DFT results

Compound; Space group; Case; Functional; Remark; Electron affinity [eV]; lab value
hexagonal GeO₂(0001) surface; -; 13.3 Å slab; PBEsol+SOC; -; 4.88; -
InS; -; nanosheet; hybrid DFT (HSE06); -; 4.01; -
Bi₂Sb₃AsSe₂Te₇; -; nanosheet; DFT (PBE); doubtful; 4.66; -
Sb₂SeTe₂; R3m; nanosheet, layer number N = 1; hybrid DFT (HSE06); doubtful; 4.50; -
CdZnF4; Cmmm; (010) surface, 14.0 Å film; DFT (PBEsol); -; 5.47; -
InSb-I(1 1 0) surface; -; 13.8 Å slab; rev-vdW-DF2; -; 4.27; electron affinity = 4.59 eV (single crystal, (110) face, photoelectric threshold minus gap)
HfO₂(1 0 0) surface; P4₂/nmc; 8.9 Å slab; DFT (PBE); -; 1.87; HfO2 (phase not stated): electron affinity = 2.5 eV
InTe; R3m; sheet, 3 layers; DFT (PBE); doubtful; 4.10; -
ScTaO4; I41md; (110) surface, 4.8 Å film; DFT (PBE); -; 3.62; -
TiSiO₄(0 1 0) surface; Cmmm; 12.6 Å slab; vdW-DF-cx; -; 6.60; -
CdI2-type SnSe₂; -; nanosheet, 3 layers thick; PBE+D3(BJ); -; 5.26; SnSe2 (P-3m1): electron affinity = 5.18 eV (n-type)
Mg3ZnS4; R-3m; (11-20) surface, 7.3 Å film; DFT (PBEsol); -; 3.62; -
NaMnF4; P21/c; (001) surface, 5.6 Å film; DFT (PBE); -; 4.55; -
Mg₃SSeTe(11-20) surface; P3m1; 10.6 Å slab; DFT (r2SCAN); -; 3.07; -
Pb₃STe₂(1 0 0) surface; I4/mmm; 11.1 Å slab; DFT (PBEsol); -; 4.43; -
Na₂Te; -; (110) thin film, ~8 Å thick; DFT (r2SCAN); -; 2.37; -
NaSrAs(10-10) surface; P-62m; 13.5 Å slab; PW91; -; 2.30; -
SnCdTe2; R-3m; (11-20) surface, 8.7 Å film; DFT (PBEsol); -; 4.39; -
Ge₄SSe₃; -; nanosheet; HSE03; -; 3.08; -
LiNbS₃(11-20) surface; R3c; 12.6 Å slab; DFT (PBE); -; 5.16; -
CrSiTe₃; R-3; nanosheet, 2 layers thick; DFT (r2SCAN); -; 4.35; -
B1 AgCl(0 0 1) surface; -; 11.2 Å slab; DFT (r2SCAN); -; 4.20; AgCl (Fm-3m): electron affinity = 3 eV
zinc-blende InN(1 1 0) surface; -; 14.1 Å slab; DFT (PBEsol); -; 4.92; InN (P63mc): electron affinity = 5.7 eV
2H-WSSe; -; nanosheet, 3 layers thick; PBE+D3(BJ); doubtful; 3.30; -
SrO; -; (001) thin film, ~13 Å thick; DFT (PBEsol); -; 1.07; -
BiSbTe₃; R3m; nanosheet, layer number N = 1; PBE+D3; -; 4.22; -
PbSe; Cmcm; nanosheet, 2 layers thick; WC; -; 3.45; PbSe (Fm-3m): electron affinity = 4.2 eV
In₂Ga₂AlP₅(11-20) surface; R3m; 7.9 Å slab; HSEsol; -; 3.88; -
BiInSe₃; R3m; nanosheet, layer number N = 1; PBE+D3(BJ); doubtful; 4.57; -
MgZnO₂(11-20) surface; P3m1; 8.2 Å slab; HSE06@PBE; -; 3.31; -
Ca₄Bi₂O(1 0 0) surface; I4/mmm; 9.4 Å slab; HSE06@PBE; -; 2.62; -
TaAs(1 0 0) surface; I4₁md; 3.5 Å slab; hybrid DFT (HSE06); doubtful: the step to a band edge, which was taken from another method's bands, may not hold here; 4.64; -